Calculated properties

HSE06 on r²SCAN geometries gives an O atom (bonded to 2 In and 2 Ga; 2.97 Å from the defect) at an O vacancy holding one H (charge +1; as H on metal; the missing O was bonded to 1 In and 3 Ga; nearest metals Ga at 2.1 Å, Ga at 2.1 Å, In at 2.2 Å, Ga at 2.4 Å and Ga at 3.2 Å) in non-crystalline In-Ga oxide of metal composition In:Ga = 1:2 (remark: such values missed their lab check; a learned potential made the glass) a nuclear quadrupole coupling constant C_Q of ¹⁷O of 3.84 MHz.
r²SCAN predicts that an O atom (bonded to 3 In and 1 Zn at 1.99 to 2.28 Å) in a-In–Ga–Zn–O with cation ratio In:Ga:Zn = 4:1:1 (undefected host, quenched structure no. 3) (remark: such values missed their lab check; a learned potential made the glass) has a nuclear quadrupole coupling constant C_Q of ¹⁷O of -1.09 MHz and an electric-field-gradient (EFG) asymmetry η of 0.33.
HSE06 on r²SCAN geometries predicts that an O atom (bonded to 3 In and 1 Zn at 1.97 to 2.30 Å) in a-In–Ga–Zn–O with cation ratio In:Ga:Zn = 2:2:1 (undefected host, quenched structure no. 7) (remark: such values missed their lab check; a learned potential made the glass) has a nuclear quadrupole coupling constant C_Q of ¹⁷O of -2.93 MHz.
r²SCAN predicts that an O atom (neighbours Ga at 1.86 Å (which has 4 O), Zn at 1.95 Å (5 O), Ga at 2.03 Å (4 O), Ga at 2.09 Å (5 O); 3.92 Å from the defect) at an O vacancy holding two H (charge 0; as two H on metals; the missing O was bonded to 3 Ga; nearest metals Ga at 1.9 Å, Ga at 2.0 Å, Ga at 2.4 Å, Ga at 3.3 Å and Ga at 3.4 Å) in non-crystalline Ga-Zn oxide of metal composition Ga:Zn = 2:1 (remark: such values missed their lab check; a learned potential made the glass; the sign means little, as η is near 1) has a nuclear quadrupole coupling constant C_Q of ¹⁷O of -2.17 MHz and an electric-field-gradient (EFG) asymmetry η of 0.91.
r²SCAN with semicore states predicts that an O atom (bonded to 1 In, 1 Ga and 3 Zn at 2.01 to 2.31 Å) in a-In–Ga–Zn–O with cation ratio In:Ga:Zn = 1:3:2 (undefected host, quenched structure no. 3) (remark: such values missed their lab check; a learned potential made the glass) has a nuclear quadrupole coupling constant C_Q of ¹⁷O of 1.68 MHz.
HSE06 on r²SCAN geometries gives an O atom (bonded to 4 In; 3.95 Å from the defect) at an O vacancy holding one H (charge +1; as H on metal; the missing O was bonded to 4 In; nearest metals In at 2.0 Å, In at 2.5 Å, In at 2.6 Å, In at 3.0 Å and In at 3.7 Å) in In<sub>2</sub>O<sub>3</sub> (amorphous) (remark: such values missed their lab check; a learned potential made the glass; the sign means little, as η is near 1) a nuclear quadrupole coupling constant C_Q of ¹⁷O of -2.02 MHz.
r²SCAN with semicore states predicts that an O atom (bonded to 2 Ga and 1 Zn at 1.81 to 2.07 Å) in non-crystalline Ga-Zn oxide of metal composition Ga:Zn = 5:1 (undefected host, quenched structure no. 2) (remark: such values missed their lab check; a learned potential made the glass) has a nuclear quadrupole coupling constant C_Q of ¹⁷O of -4.29 MHz.
LAK on r²SCAN geometries gives an O atom (bonded to 1 Ga and 2 Zn; 3.72 Å from the defect) at interstitial H (charge -1; as a hydroxyl; nearest metals Zn at 2.4 Å, Zn at 2.6 Å, Zn at 2.6 Å, Ga at 2.7 Å and In at 2.7 Å) in a-In–Ga–Zn–O with cation ratio In:Ga:Zn = 1:1:4 (remark: such values missed their lab check; a learned potential made the glass; the structure isn't a minimum in HSE06; it may ionize in a larger cell; metals trap two of the electrons, and in HSE06 such forms are almost never as stable as charge +1) a nuclear quadrupole coupling constant C_Q of ¹⁷O of 3.88 MHz.
LAK on r²SCAN geometries predicts that an O atom (bonded to 2 Ga and 1 Zn; 3.49 Å from the defect) at an O vacancy holding one H (charge +1; as H on metal; the missing O was bonded to 1 In and 3 Zn; nearest metals Zn at 1.8 Å, Zn at 2.0 Å, In at 2.2 Å, Zn at 2.6 Å and Ga at 3.3 Å) in InGaZnO<sub>4</sub> (amorphous) (remark: such values missed their lab check; a learned potential made the glass) has a nuclear quadrupole coupling constant C_Q of ¹⁷O of 4.54 MHz.
LAK on r²SCAN geometries gives an O atom (bonded to 2 In and 1 Ga; 3.61 Å from the defect) at interstitial H (charge +1; as a hydroxyl; nearest metals Ga at 2.4 Å, Ga at 2.7 Å, In at 2.7 Å, Zn at 2.8 Å and Ga at 2.9 Å) in amorphous In-Ga-Zn oxide (In:Ga:Zn = 2:3:1) (remark: such values missed their lab check; a learned potential made the glass) a nuclear quadrupole coupling constant C_Q of ¹⁷O of 4.37 MHz.
r²SCAN gives an O atom (bonded to 1 In and 2 Ga; 3.90 Å from the defect) at an O vacancy (charge 0; the missing O was bonded to 2 In and 1 Ga; nearest metals In at 1.8 Å, In at 2.3 Å, Ga at 3.0 Å, Ga at 3.1 Å and Ga at 3.3 Å) in non-crystalline In-Ga oxide of metal composition In:Ga = 1:1 (remark: such values missed their lab check; a learned potential made the glass) a nuclear quadrupole coupling constant C_Q of ¹⁷O of -3.69 MHz and an electric-field-gradient (EFG) asymmetry η of 0.69.
HSE06 on r²SCAN geometries gives an O atom (bonded to 3 Zn; 2.57 Å from the defect) at interstitial H (charge -1; as a hydroxyl; nearest metals Zn at 2.4 Å, Zn at 2.4 Å, In at 2.6 Å, Zn at 2.7 Å and Zn at 2.7 Å) in amorphous In-Ga-Zn oxide (In:Ga:Zn = 1:3:6) (remark: such values missed their lab check; a learned potential made the glass; metals trap two of the electrons, and in HSE06 such forms are almost never as stable as charge +1) a nuclear quadrupole coupling constant C_Q of ¹⁷O of 3.94 MHz.
r²SCAN predicts that an O atom (neighbours Ga at 1.81 Å (which has 4 O), Ga at 1.90 Å (3 O), Ga at 2.04 Å (5 O); 2.89 Å from the defect) at an O vacancy (charge 0; the missing O was bonded to 1 In and 2 Ga; nearest metals Ga at 1.3 Å, Ga at 1.6 Å, In at 2.2 Å, In at 3.4 Å and Ga at 3.4 Å) in a-In–Ga–Zn–O with cation ratio In:Ga:Zn = 1:4:1 (remark: such values missed their lab check; a learned potential made the glass) has a nuclear quadrupole coupling constant C_Q of ¹⁷O of 5.48 MHz and an electric-field-gradient (EFG) asymmetry η of 0.36.
LAK on r²SCAN geometries gives an O atom (bonded to 2 In and 1 Zn; 2.87 Å from the defect) at an O vacancy holding two H (charge +2; as one H on metal and a hydroxyl; the missing O was bonded to 3 In; nearest metals In at 2.0 Å, In at 2.3 Å, In at 2.6 Å, In at 2.9 Å and In at 3.3 Å) in a-In–Ga–Zn–O with cation ratio In:Ga:Zn = 5:1:6 (remark: such values missed their lab check; a learned potential made the glass) a nuclear quadrupole coupling constant C_Q of ¹⁷O of 4.46 MHz.
HSE06 on r²SCAN geometries predicts that an O atom (bonded to 3 Ga; 2.74 Å from the defect) at an O vacancy holding one H (charge -1; as H on metal; the missing O was bonded to 1 In and 2 Ga; nearest metals Ga at 1.9 Å, In at 2.0 Å, Ga at 2.4 Å, Ga at 3.4 Å and Ga at 3.6 Å) in non-crystalline In-Ga oxide of metal composition In:Ga = 1:5 (remark: such values missed their lab check; a learned potential made the glass; metals trap two of the electrons, and in HSE06 such forms are almost never as stable as charge +1) has a nuclear quadrupole coupling constant C_Q of ¹⁷O of 6.55 MHz.
HSE06 on r²SCAN geometries predicts that an O atom (bonded to 2 Ga and 1 Zn; 2.58 Å from the defect) at interstitial H (charge -1; as H on metal; nearest metals Ga at 1.6 Å, Ga at 2.1 Å, Zn at 2.9 Å, Ga at 3.2 Å and Ga at 3.2 Å) in a-In–Ga–Zn–O with cation ratio In:Ga:Zn = 2:1:2 (remark: such values missed their lab check; a learned potential made the glass; usually not the lowest form at this charge) has a nuclear quadrupole coupling constant C_Q of ¹⁷O of 4.79 MHz.
r²SCAN with semicore states gives an O atom (bonded to 2 In and 2 Zn at 2.01 to 2.29 Å) in amorphous In-Zn oxide (In:Zn = 1:3) (defect-free, quenched sample 4) (remark: such values missed their lab check; a learned potential made the glass) a nuclear quadrupole coupling constant C_Q of ¹⁷O of 3.39 MHz.
r²SCAN with semicore states gives an O atom (bonded to 1 In, 1 Ga and 2 Zn at 2.01 to 2.29 Å) in amorphous In-Ga-Zn oxide (In:Ga:Zn = 3:1:2) (defect-free, quenched sample 1) (remark: such values missed their lab check; a learned potential made the glass) a nuclear quadrupole coupling constant C_Q of ¹⁷O of 2.04 MHz.
HSE06 on r²SCAN geometries predicts that an O atom (bonded to 1 In and 3 Zn at 1.91 to 2.19 Å) in amorphous In-Ga-Zn oxide (In:Ga:Zn = 2:1:1) (defect-free, quenched sample 7) (remark: such values missed their lab check; a learned potential made the glass) has a nuclear quadrupole coupling constant C_Q of ¹⁷O of 3.41 MHz.
r²SCAN predicts that an O atom (bonded to 1 In, 1 Ga and 1 Zn at 1.88 to 2.11 Å) in a-In–Ga–Zn–O with cation ratio In:Ga:Zn = 5:1:3 (undefected host, quenched structure no. 3) (remark: such values missed their lab check; a learned potential made the glass) has a nuclear quadrupole coupling constant C_Q of ¹⁷O of 5.64 MHz and an electric-field-gradient (EFG) asymmetry η of 0.11.
r²SCAN predicts that an O atom (bonded to 1 In, 1 Ga and 2 Zn; 3.49 Å from the defect) at an O vacancy holding two H (charge 0; as two H on metals; the missing O was bonded to 1 In, 1 Ga and 2 Zn; nearest metals Ga at 1.9 Å, Zn at 2.1 Å, Zn at 2.1 Å, In at 2.4 Å and Zn at 3.3 Å) in a-In–Ga–Zn–O with cation ratio In:Ga:Zn = 2:1:3 (remark: such values missed their lab check; a learned potential made the glass) has a nuclear quadrupole coupling constant C_Q of ¹⁷O of 4.29 MHz and an electric-field-gradient (EFG) asymmetry η of 0.28.
r²SCAN predicts that an O atom (bonded to 4 Zn; 3.37 Å from the defect) at an O vacancy holding one H (charge +1; as H on metal; the missing O was bonded to 4 Zn; nearest metals Zn at 1.8 Å, Zn at 1.9 Å, Zn at 1.9 Å, Zn at 2.7 Å and Ga at 3.8 Å) in non-crystalline Ga-Zn oxide of metal composition Ga:Zn = 1:5 (remark: such values missed their lab check; a learned potential made the glass) has a nuclear quadrupole coupling constant C_Q of ¹⁷O of -2.93 MHz and an electric-field-gradient (EFG) asymmetry η of 0.75.
LAK on r²SCAN geometries gives an O atom (bonded to 1 Ga and 3 Zn at 1.91 to 2.10 Å) in a-In–Ga–Zn–O with cation ratio In:Ga:Zn = 1:2:1 (undefected host, quenched structure no. 2) (remark: such values missed their lab check; a learned potential made the glass) a nuclear quadrupole coupling constant C_Q of ¹⁷O of -3.79 MHz.
HSE06 on r²SCAN geometries gives an O atom (bonded to 4 In at 2.08 to 2.55 Å) in non-crystalline In-Ga oxide of metal composition In:Ga = 2:1 (undefected host, quenched structure no. 1) (remark: such values missed their lab check; a learned potential made the glass) a nuclear quadrupole coupling constant C_Q of ¹⁷O of -1.63 MHz.
r²SCAN gives an O atom (bonded to 4 In; 3.56 Å from the defect) at an O vacancy (charge +2; the missing O was bonded to 3 In; nearest metals In at 2.3 Å, In at 2.4 Å, In at 2.5 Å, In at 2.8 Å and Ga at 3.7 Å) in non-crystalline In-Ga oxide of metal composition In:Ga = 3:1 (remark: such values missed their lab check; a learned potential made the glass) a nuclear quadrupole coupling constant C_Q of ¹⁷O of 2.68 MHz and an electric-field-gradient (EFG) asymmetry η of 0.88.
LAK on r²SCAN geometries gives an O atom (bonded to 2 Ga and 1 Zn; 3.58 Å from the defect) at an O vacancy (charge 0; the missing O was bonded to 2 Ga and 1 Zn; nearest metals Ga at 1.4 Å, Zn at 1.8 Å, Ga at 2.1 Å, Ga at 3.3 Å and Zn at 3.3 Å) in non-crystalline Ga-Zn oxide of metal composition Ga:Zn = 1:1 (remark: such values missed their lab check; a learned potential made the glass) a nuclear quadrupole coupling constant C_Q of ¹⁷O of 5.55 MHz.
r²SCAN predicts that an O atom (bonded to 2 In and 2 Zn; 3.46 Å from the defect) at interstitial H (charge +1; as a hydroxyl; nearest metals Zn at 2.2 Å, Zn at 2.5 Å, Zn at 2.5 Å, In at 2.7 Å and Zn at 3.1 Å) in amorphous In-Ga-Zn oxide (In:Ga:Zn = 1:1:2) (remark: such values missed their lab check; a learned potential made the glass) has a nuclear quadrupole coupling constant C_Q of ¹⁷O of 2.54 MHz and an electric-field-gradient (EFG) asymmetry η of 0.69.
r²SCAN gives an O atom (bonded to 3 Ga at 1.82 to 1.95 Å) (the higher in coupling of 2 such) in Ga<sub>2</sub>O<sub>3</sub> (amorphous) (undefected host, quenched structure no. 2) (remark: such values missed their lab check; a learned potential made the glass) a nuclear quadrupole coupling constant C_Q of ¹⁷O of 5.81 MHz and an electric-field-gradient (EFG) asymmetry η of 0.31.
r²SCAN gives an O atom (bonded to 2 In and 1 Ga at 1.81 to 2.15 Å) in amorphous In-Ga-Zn oxide (In:Ga:Zn = 3:2:1) (defect-free, quenched sample 2) (remark: such values missed their lab check; a learned potential made the glass) a nuclear quadrupole coupling constant C_Q of ¹⁷O of 4.15 MHz and an electric-field-gradient (EFG) asymmetry η of 0.10.
LAK on r²SCAN geometries gives an O atom (bonded to 4 In; 2.82 Å from the defect) at an O vacancy (charge 0; the missing O was bonded to 3 In; nearest metals In at 1.9 Å, In at 1.9 Å, In at 2.0 Å, Ga at 3.5 Å and In at 3.8 Å) in a-In–Ga–Zn–O with cation ratio In:Ga:Zn = 3:1:1 (remark: such values missed their lab check; a learned potential made the glass) a nuclear quadrupole coupling constant C_Q of ¹⁷O of -3.00 MHz.
r²SCAN predicts that an O atom (bonded to 3 In and 1 Zn; 2.71 Å from the defect) at an O vacancy holding one H (charge -1; as H on metal; the missing O was bonded to 3 In; nearest metals In at 1.9 Å, In at 2.0 Å, In at 2.4 Å, In at 2.7 Å and Zn at 4.0 Å) in non-crystalline In-Zn oxide of metal composition In:Zn = 5:1 (remark: such values missed their lab check; a learned potential made the glass; the structure isn't a minimum in HSE06; it may ionize in a larger cell; metals trap two of the electrons, and in HSE06 such forms are almost never as stable as charge +1) has a nuclear quadrupole coupling constant C_Q of ¹⁷O of 3.75 MHz and an electric-field-gradient (EFG) asymmetry η of 0.54.
HSE06 on r²SCAN geometries predicts that an O atom (bonded to 4 In at 2.14 to 2.33 Å) in amorphous In-Ga-Zn oxide (In:Ga:Zn = 10:1:1) (defect-free, quenched sample 1) (remark: such values missed their lab check; a learned potential made the glass) has a nuclear quadrupole coupling constant C_Q of ¹⁷O of 1.25 MHz.